DFT results

Crystal; Space group; System; Theory; Remark; Result
In2SnGeTe4; P-1; P2/m order; TM; -; D(E) averaged from about 0.4 eV below to about 0.4 eV above EF 0.390 states/eV per atom
Fe3Co4Si; I4/mmm; -; HSE; -; "transverse acoustic velocity vT in polycrystalline form 3.983 km s⁻¹; Debye temperature from elastic constants 583.3 K"
Tl₃WO₃F₃; R3, no. 146; -; TASK; doubtful; hole effective mass mh* harmonically averaged over directions 3.837 m_e
Ti₃MnPt₁₂; Im3̄m, no. 229; -; GGA-PBEsol; -; incompressibility 261 GPa
Pb₂Cd₃Se₃Te₂; R3m, no. 160; on the lattice of Hg2Cd3Se3Te2; HSE; -; computed band gap 1.03 eV
Mg₂SiGeO₆; P1, no. 1; -1.5% uniaxial strain along [001]; HSE06@PBE; -; computed smallest valence-to-conduction band gap at the same k-point 2.461 eV
MnSnS₄; P2/m, no. 10; spins ferromagnetic; BEEF-vdW; -; magnetic moment per atom 0.49 μB/atom
Sn2Cd2Se3Te; C2/m; -; r²SCAN; -; V/N 26.4 Å3/atom
Fe₂Pt₃Pd₇; C2/m, no. 12; +1.8% shear strain between [010] and [100]; HSE; -; magnetic moment per atom 0.90 μB/atom
AgCa₂GaTe₄; I4̄2m, no. 121; -; r²SCAN; -; conduction-band effective mass 0.22 m_e
Mn₅Ru; Amm2, no. 38; -; GGA-PBEsol; -; D(E) averaged from about 0.2 eV below to about 0.2 eV above EF 1.242 states/eV per atom
MnFeCo₃Ni₃; Cccm, no. 66; -2% biaxial strain in the (001) plane; MACE-MPA-0 (machine-learned potential); -; V/N 11.1 Å3/atom